C₈H₈ClCuN₂ (P1̄) was studied in r2SCAN+rVV10, where its mean N Bader volume equals 13.2 Å^3, its mean H Bader volume equals 6.2 Å^3, its mean Cu Bader volume equals 21.0 Å^3, its mean C Bader volume equals 9.8 Å^3 and its mean Cl Bader volume equals 32.5 Å^3.
gallium bismuthide (GaBi) (P4/nmm) was studied in r2SCAN+rVV10, where its mean Ga Bader volume equals 21.1 Å^3 and its mean Bi Bader volume equals 34.3 Å^3.
Within r2SCAN+U+rVV10, CrHP₂O₇·7H₂O (P1̄) is found to have a mean Cr Bader volume of 7.6 Å^3, a mean H Bader volume of 1.6 Å^3, a mean P Bader volume of 2.8 Å^3 and a mean O Bader volume of 16.8 Å^3.
Cr₃Cu₃Li₄O₁₆Te₂ (P1) was studied in r2SCAN+U, where its mean Li Bader volume equals 3.1 Å^3, its mean Cu Bader volume equals 9.0 Å^3, its mean Cr Bader volume equals 7.5 Å^3, its mean Te Bader volume equals 8.9 Å^3 and its mean O Bader volume equals 13.0 Å^3.
Within r²SCAN, Sc2ZrZn2 (P4/mbm) is found to have a mean Sc Bader volume of 12.5 Å^3, a mean Zr Bader volume of 24.4 Å^3 and a mean Zn Bader volume of 25.1 Å^3.
Within r²SCAN, NiPd3Ge2 (Ibam) is found to have a mean Ni Bader volume of 11.3 Å^3, a mean Pd Bader volume of 16.4 Å^3 and a mean Ge Bader volume of 13.3 Å^3.
Within r2SCAN+U, vanadium sesquioxide (V₂O₃) (P1̄) is found to have a mean V Bader volume of 8.1 Å^3 and a mean O Bader volume of 12.4 Å^3.
sodium calcium phosphate (NaCaPO₄) (Cmcm) was studied in r²SCAN, where its mean Na Bader volume equals 8.5 Å^3, its mean Ca Bader volume equals 11.8 Å^3, its mean P Bader volume equals 2.8 Å^3 and its mean O Bader volume equals 16.2 Å^3.
CeLa₂Na₃S₆ (C2/m) was studied in r2SCAN+rVV10, where its mean Na Bader volume equals 9.6 Å^3, its mean La Bader volume equals 21.0 Å^3, its mean Ce Bader volume equals 20.3 Å^3 and its mean S Bader volume equals 34.6 Å^3.
Within r²SCAN, GaRu₂Ti (P4/mmm) is found to have a mean Ru Bader volume of 17.4 Å^3, a mean Ti Bader volume of 8.9 Å^3 and a mean Ga Bader volume of 11.7 Å^3.
Cl₃I₃K₈O (R3̄m) was studied in r2SCAN+rVV10, where its mean K Bader volume equals 22.2 Å^3, its mean O Bader volume equals 23.5 Å^3, its mean I Bader volume equals 58.4 Å^3 and its mean Cl Bader volume equals 40.4 Å^3.
Within r²SCAN, AgMgSe₄Sn₂ (P2/m) is found to have a mean Ag Bader volume of 19.7 Å^3, a mean Mg Bader volume of 6.4 Å^3, a mean Sn Bader volume of 21.6 Å^3 and a mean Se Bader volume of 29.9 Å^3.
AlAu₇ (Fm3̄m) was studied in r²SCAN, where its mean Au Bader volume equals 18.3 Å^3 and its mean Al Bader volume equals 9.4 Å^3.
Within r2SCAN+U, Sr3CrTi2O9 (C2/m) is found to have a mean Sr Bader volume of 15.3 Å^3, a mean Cr Bader volume of 6.6 Å^3, a mean Ti Bader volume of 6.6 Å^3 and a mean O Bader volume of 12.2 Å^3.
Cs3TlCe2Se6 (C2/m) was studied in r2SCAN+rVV10, where its mean Cs Bader volume equals 38.6 Å^3, its mean Tl Bader volume equals 31.2 Å^3, its mean Ce Bader volume equals 20.2 Å^3 and its mean Se Bader volume equals 37.9 Å^3.
Br₆KTl₂U (R3) was studied in r2SCAN+U, where its mean K Bader volume equals 22.2 Å^3, its mean Tl Bader volume equals 34.8 Å^3, its mean U Bader volume equals 23.1 Å^3 and its mean Br Bader volume equals 43.7 Å^3.
Within r2SCAN+rVV10, Br₈Cd₃Na₂ (C2/m) is found to have a mean Na Bader volume of 9.6 Å^3, a mean Cd Bader volume of 17.0 Å^3 and a mean Br Bader volume of 37.7 Å^3.
half-Heusler TiCoSb (F-43m) was studied in r²SCAN, where its mean Ti Bader volume equals 10.8 Å^3, its mean Co Bader volume equals 15.4 Å^3 and its mean Sb Bader volume equals 23.9 Å^3.
BaCu4SbAs2 (P4/mmm) was studied in r²SCAN, where its mean Ba Bader volume equals 26.2 Å^3, its mean Cu Bader volume equals 14.7 Å^3, its mean Sb Bader volume equals 24.3 Å^3 and its mean As Bader volume equals 25.3 Å^3.
Within r2SCAN+rVV10, C₁₇H₁₆N₄ (Pc) is found to have a mean C Bader volume of 9.3 Å^3, a mean H Bader volume of 6.6 Å^3 and a mean N Bader volume of 19.0 Å^3.
Co₃Ge₂Ti₂ (R3m) was studied in r²SCAN, where its mean Ti Bader volume equals 9.6 Å^3, its mean Co Bader volume equals 13.1 Å^3 and its mean Ge Bader volume equals 16.6 Å^3.
C₈H₄IMnO₃ (P2₁2₁2₁) was studied in r2SCAN+rVV10, where its mean Mn Bader volume equals 9.1 Å^3, its mean H Bader volume equals 6.3 Å^3, its mean C Bader volume equals 10.7 Å^3, its mean O Bader volume equals 19.7 Å^3 and its mean I Bader volume equals 44.6 Å^3.
Bi₄In₅Mg₂ (P2/m) was studied in r2SCAN+rVV10, where its mean Mg Bader volume equals 7.9 Å^3, its mean In Bader volume equals 28.2 Å^3 and its mean Bi Bader volume equals 37.9 Å^3.
Within r2SCAN+U, Cu₂O₈Pt₃ (C2/m) is found to have a mean Cu Bader volume of 10.4 Å^3, a mean Pt Bader volume of 12.5 Å^3 and a mean O Bader volume of 11.2 Å^3.
Within r²SCAN, ClO₈Si₂Sm₃ (Pnma) is found to have a mean Sm Bader volume of 15.3 Å^3, a mean Si Bader volume of 2.8 Å^3, a mean O Bader volume of 15.0 Å^3 and a mean Cl Bader volume of 26.4 Å^3.
GePt₃Si₄Sr₂ (P4̄m2) was studied in r²SCAN, where its mean Sr Bader volume equals 16.9 Å^3, its mean Pt Bader volume equals 25.2 Å^3, its mean Ge Bader volume equals 19.1 Å^3 and its mean Si Bader volume equals 14.4 Å^3.
AgF₄Yb (I4/mcm) was studied in r²SCAN, where its mean Ag Bader volume equals 20.0 Å^3, its mean Yb Bader volume equals 11.8 Å^3 and its mean F Bader volume equals 12.9 Å^3.
Within r2SCAN+U, Ba2CuF6 (Cmce) is found to have a mean Ba Bader volume of 23.0 Å^3, a mean Cu Bader volume of 8.9 Å^3 and a mean F Bader volume of 13.5 Å^3.
Within r²SCAN, TiRh2Pt (P4/mmm) is found to have a mean Ti Bader volume of 8.8 Å^3, a mean Rh Bader volume of 15.3 Å^3 and a mean Pt Bader volume of 17.6 Å^3.
Within r²SCAN, KMg3AlSi3O10(OH)2 (P1) is found to have a mean K Bader volume of 21.3 Å^3, a mean Mg Bader volume of 4.5 Å^3, a mean Al Bader volume of 3.5 Å^3, a mean H Bader volume of 3.0 Å^3, a mean Si Bader volume of 2.8 Å^3 and a mean O Bader volume of 16.4 Å^3.
NbOZr₃ (Pm3̄m) was studied in r²SCAN, where its mean Zr Bader volume equals 17.4 Å^3, its mean Nb Bader volume equals 28.2 Å^3 and its mean O Bader volume equals 10.1 Å^3.
Within r²SCAN, Na2RhTeO6 (R3) is found to have a mean Na Bader volume of 8.3 Å^3, a mean Rh Bader volume of 11.2 Å^3, a mean Te Bader volume of 8.9 Å^3 and a mean O Bader volume of 14.8 Å^3.